{"formula": "HfBr4 adsorption complex on an amorphous SiO2 surface carrying Si-CH3 groups (4.1 groups/nm²)", "case": "molecular adsorption, coverage 0.69 nm⁻²", "xc": "RPBE-D3//r2SCAN+rVV10", "remark": "not checked against measurements; one small patch, and a learned potential made the glass", "adsorption energy (negative if bound) [eV]": -0.65}
{"formula": "EtSH adsorbed on amorphous Si3N4 with 4.3 NH2 and 4.3 NH per nm²", "case": "molecular adsorption, coverage 0.86 nm⁻²", "xc": "rev-vdW-DF2//r2SCAN+rVV10", "remark": "not checked against measurements; one small patch, and a learned potential made the glass; the surface is metastable, as it has a lower form", "adsorption energy (negative if bound) [eV]": -0.62}
{"formula": "O3 adsorbed on the clean InP(110) surface", "case": "molecular adsorption, coverage 0.68 nm⁻²", "xc": "HSE06-D3//r2SCAN+rVV10", "remark": "the same calculation in r2SCAN+rVV10 missed its lab check; at best metastable, as a reacted form is lower in r2SCAN+rVV10", "adsorption energy (negative if bound) [eV]": -1.28}
{"formula": "adsorbed O3 on hydroxylated bixbyite-type Y2O3(111), 3.1 bridging OH/nm²", "case": "molecular adsorption, coverage 0.52 nm⁻²", "xc": "HSE06-D3//r2SCAN+rVV10", "remark": "not checked against measurements; the gap nearly closes, so it's sensitive to the cell and method", "adsorption energy (negative if bound) [eV]": -1.09}
{"formula": "SiH4 adsorbed on OH-terminated 4H-SiC(0001), with one OH on each top Si atom", "case": "molecular adsorption, coverage 1.02 nm⁻²", "xc": "ωB97M-V//r2SCAN+rVV10", "remark": "not checked against measurements; an idealized termination", "adsorption energy (negative if bound) [eV]": -0.23}
{"formula": "AlCl3 on chlorine-covered, Al-terminated θ-CuAl2(001) (Cl coverage 8.2 nm⁻²)", "case": "in-plane cell area 1.46 nm²", "xc": "rev-vdW-DF2", "remark": "this method missed its lab check on clean surfaces; the surface itself rearranges; the layer rearranges into a higher form than its reference, and a lower one may exist; an adsorbed state may be short-lived", "adsorption energy (negative if bound) [eV]": -0.47, "change in adsorption energy from the clean surface (positive if weaker) [eV]": 1.36}
{"formula": "NCCHO adsorbed on the Cu(111) surface", "xc": "optB88-vdW//rev-vdW-DF2", "remark": "the same calculation in rev-vdW-DF2 missed its lab check", "adsorption energy (negative if bound) [eV]": -0.69, "formation energy (against NH3(g), CH4(g), H2O(g) and H2(g)) [eV]": 4.96}
{"formula": "Hf(NMe2)4 adsorbed on hydroxylated β-Ga2O3(010), with 5.8 terminal OH and 5.8 bridging OH per nm²", "case": "molecular adsorption, coverage 0.73 nm⁻²", "xc": "rev-vdW-DF2//r2SCAN+rVV10", "remark": "not checked against measurements; at best metastable, as a reacted form is lower in r2SCAN+rVV10", "adsorption energy (negative if bound) [eV]": -1.37}
{"formula": "HNEtMe adsorbed on bare Si(100), with buckled dimers (p(2×2))", "case": "molecular adsorption, coverage 0.85 nm⁻²", "xc": "HSE06-D3//r2SCAN+rVV10", "remark": "the same calculation in r2SCAN+rVV10 missed its lab check", "adsorption energy (negative if bound) [eV]": -2.13}
{"formula": "bis(N,N'-diisopropylacetamidinato)magnesium adsorbed on hydroxylated α-Al2O3(0001), with 15.3 bridging OH per nm²", "case": "coverage 0.73 per nm², intact", "xc": "rev-vdW-DF2//r2SCAN+rVV10", "remark": "not checked against measurements", "adsorption energy (negative if bound) [eV]": -1.38}
{"formula": "trisilylamine adsorbed on Ge(100)-(2×1), with one H on each dimer atom", "case": "molecular adsorption, coverage 0.78 nm⁻²", "xc": "RPBE-D3//r2SCAN+rVV10", "remark": "not checked against measurements", "adsorption energy (negative if bound) [eV]": -0.41}
{"formula": "Ru(C2H5)Cp(CO)2 adsorbed on Ru(10-15) precovered with 5.9 O per nm²", "case": "in-plane cell area 1.69 nm²", "xc": "r2SCAN+rVV10//rev-vdW-DF2", "remark": "the same calculation in rev-vdW-DF2 missed its lab check on clean surfaces; the layer rearranges into a higher form than its reference, and a lower one may exist; the search may have missed a lower arrangement of the layer", "adsorption energy (negative if bound) [eV]": -2.99, "change in adsorption energy from the clean surface (positive if weaker) [eV]": 1.02}
{"formula": "NF3 on clean anatase TiO2(101)", "case": "molecular adsorption, coverage 0.86 nm⁻²", "xc": "HSE06-D3//r2SCAN+rVV10", "remark": "not checked against measurements; at best metastable, as a reacted form is lower in r2SCAN+rVV10", "adsorption energy (negative if bound) [eV]": -0.35}
{"formula": "MoO2Cl2 adsorbed on the bare (0001) facet of Ti", "case": "molecular adsorption, coverage 0.84 nm⁻²", "xc": "r2SCAN+rVV10", "remark": "this method missed its lab check; partly dissociated, with a bond stretched by over 18%; the slab's magnetism is unchecked; the slab's magnetism is probably much exaggerated", "adsorption energy (negative if bound) [eV]": -9.49}
{"formula": "MoO2Cl2(ads) on hex. MoSi2(10-11) (Si-term.)", "xc": "optB88-vdW//rev-vdW-DF2", "remark": "the same calculation in rev-vdW-DF2 missed its lab check", "adsorption energy (negative if bound) [eV]": -3.32, "formation energy (against Mo(s), HCl(g), H2O(g) and H2(g)) [eV]": -4.16}
{"formula": "SiBrCl3 adsorbed on Si-terminated ZrSi2(021) (axes c < a < b)", "xc": "RPBE//rev-vdW-DF2", "remark": "the same calculation in rev-vdW-DF2 missed its lab check", "adsorption energy (negative if bound) [eV]": 0.25, "formation energy (against HCl(g), SiH4(g), HBr(g) and H2(g)) [eV]": -2.46}
{"formula": "I2 adspecies on the Si termination of tetragonal WSi2(112)", "xc": "optB88-vdW//rev-vdW-DF2", "remark": "the same calculation in rev-vdW-DF2 missed its lab check; some starts fell apart, so it may be short-lived", "adsorption energy (negative if bound) [eV]": -1.27, "formation energy (against HI(g) and H2(g)) [eV]": -1.32}
{"formula": "CH3CHCH2 adsorbed on the Al/Ni-terminated NiAl(110) surface", "xc": "RPBE//rev-vdW-DF2", "remark": "the same calculation in rev-vdW-DF2 missed its lab check", "adsorption energy (negative if bound) [eV]": 0.35, "formation energy (against CH4(g) and H2(g)) [eV]": 3.38}
{"formula": "H2O adsorbate on NiSi2(111), Si-terminated", "xc": "RPBE//rev-vdW-DF2", "remark": "the same calculation in rev-vdW-DF2 missed its lab check", "adsorption energy (negative if bound) [eV]": 0.05}
{"formula": "SiMe4 adsorbed on hydroxylated rutile SnO2(110), with 4.7 terminal OH and 4.7 bridging OH per nm²", "case": "molecular adsorption, coverage 0.78 nm⁻²", "xc": "RPBE-D3//r2SCAN+rVV10", "remark": "not checked against measurements; depends on the slab's thickness", "adsorption energy (negative if bound) [eV]": -0.41}
{"formula": "HI adsorbed on Ir(111), with a quarter layer of O in fcc hollows (2×2)", "case": "coverage 0.98 per nm², intact", "xc": "RPBE", "remark": "not checked against measurements; at best metastable, as a reacted form is lower in r2SCAN+rVV10", "adsorption energy (negative if bound) [eV]": -0.20}
{"formula": "HI* on CoSi2(111) (Si-terminated) with 7.2 I per nm² pre-adsorbed", "case": "in-plane cell area 1.12 nm²", "xc": "r2SCAN+rVV10//rev-vdW-DF2", "remark": "the same calculation in rev-vdW-DF2 missed its lab check on clean surfaces", "adsorption energy (negative if bound) [eV]": -0.48}
{"formula": "hexafluoroacetylacetone (enol) adsorbed on bare monoclinic ZrO2(-111)", "case": "molecular adsorption, coverage 0.75 nm⁻²", "xc": "rev-vdW-DF2//r2SCAN+rVV10", "remark": "not checked against measurements; at best metastable, as a reacted form is lower in r2SCAN+rVV10", "adsorption energy (negative if bound) [eV]": -1.94}
{"formula": "Mo(CO)6 adsorbed on the clean TiN(100) surface", "case": "molecular adsorption, coverage 0.86 nm⁻²", "xc": "vdW-DF2", "remark": "the same calculation in r2SCAN+rVV10 missed its lab check", "adsorption energy (negative if bound) [eV]": -0.81}
{"formula": "aniline adsorbed on chlorinated monoclinic HfO2(-111), with 2.3 terminal Cl and 6.9 bridging Cl per nm²", "case": "molecular adsorption, coverage 0.76 nm⁻²", "xc": "rev-vdW-DF2//r2SCAN+rVV10", "remark": "not checked against measurements", "adsorption energy (negative if bound) [eV]": -0.59}
{"formula": "ZrCl4 on clean hexagonal La2O3(0001)", "case": "molecular adsorption, coverage 0.83 nm⁻²", "xc": "RPBE-D3//r2SCAN+rVV10", "remark": "not checked against measurements", "adsorption energy (negative if bound) [eV]": -2.19}
{"formula": "CH3C(CH2)CH3 adsorbed on the Al/Rh-terminated RhAl(110) surface", "xc": "RPBE//rev-vdW-DF2", "remark": "the same calculation in rev-vdW-DF2 missed its lab check", "adsorption energy (negative if bound) [eV]": 0.10, "formation energy (against CH4(g) and H2(g)) [eV]": 3.78}
{"formula": "BuSH adsorbed on Mo(110), with half a layer of O in threefold hollows (2×1)", "case": "molecular adsorption, coverage 0.89 nm⁻²", "xc": "vdW-DF2", "remark": "not checked against measurements; at best metastable, as a reacted form is lower in r2SCAN+rVV10", "adsorption energy (negative if bound) [eV]": -0.96}
{"formula": "HNMe2 adsorbed on Si0.5Ge0.5(100)-(2×1), with one H on each dimer atom", "case": "molecular adsorption, coverage 0.82 nm⁻²", "xc": "r2SCAN+rVV10", "remark": "not checked against measurements; one random arrangement of the alloy", "adsorption energy (negative if bound) [eV]": -0.33}
{"formula": "HBr adsorbed on the bare (111) facet of Al", "case": "molecular adsorption, coverage 0.91 nm⁻²", "xc": "r2SCAN+rVV10", "remark": "this method missed its lab check; at best metastable, as a reacted form is lower in r2SCAN+rVV10", "adsorption energy (negative if bound) [eV]": -0.23}
{"formula": "oxygen atom adsorbed on the clean (100) facet of ZrN", "case": "surface coverage 0.73 /nm²", "xc": "rev-vdW-DF2", "remark": "the same calculation in r2SCAN+rVV10 missed its lab check; a bond of the surface opens", "adsorption energy (negative if bound) [eV]": -6.47, "adsorption energy (against half a free O2 molecule) [eV]": -3.39}
{"formula": "TiBr3 adsorbate on Al3Ti(110), Al-terminated", "xc": "RPBE//rev-vdW-DF2", "remark": "the same calculation in rev-vdW-DF2 missed its lab check; the program warned about an electronic state", "adsorption energy (negative if bound) [eV]": -1.61, "formation energy (against Ti(s), HBr(g) and H2(g)) [eV]": -4.51}